- 2-atom Ru cluster on bare Si0.5Ge0.5(100), with buckled dimers (p(2×2)), lowest-energy structure found, surface reactions included: HSE06+D3(BJ)//r²SCAN+rVV10 (remark: the same calculation in r2SCAN+rVV10 missed its lab check; may include a change of the surface itself; an atom lies within the surface; it reacts with the surface, and a lower structure may well be missing; the program warned about an electronic state) average adatom–adatom binding energy per atom of the cluster, isolated-adatom reference (positive = attractive) 0.74 eV, cohesive energy per atom of the adsorbed cluster, including its bonding to the surface, vs. free atoms (positive = bound) 4.89 eV
- 5 Au atoms clustered on an α-cristobalite SiO2(101) surface having 4.9 single surface hydroxyls (one OH per Si) per nm², lowest-energy isomer identified, without surface reaction: rev-vdW-DF2 (remark: the same calculation in r2SCAN+rVV10 missed its lab check) average adatom–adatom binding energy per atom of the cluster, isolated-adatom reference (positive = attractive) 1.58 eV, formation energy per atom with respect to bulk metal 1.43 eV, cohesive energy per atom of the adsorbed cluster, including its bonding to the surface, vs. free atoms (positive = bound) 1.94 eV, splitting energy into 3-atom + 2-atom adsorbed clusters 1.40 eV